First-principles data

Compound  Case  Theory  Remark  Layer-averaged bond length for cation layer 1 (layer 1 outermost, both faces averaged) [Å]  Layer-averaged bond length for cation layer 2 (layer 1 outermost, both faces averaged) [Å]  Layer-averaged bond length for cation layer 3 (layer 1 outermost, both faces averaged) [Å]
free-standing (001) slab of antipolar orthorhombic (Pbca) ZrO2 with 6 cation layers  Miller indices referred to a 10.1 × 5.3 × 5.1 Å cell, under +1.5% biaxial strain, clean surfaces  r²SCAN+rVV10  not checked against measurements  2.065  2.171  2.160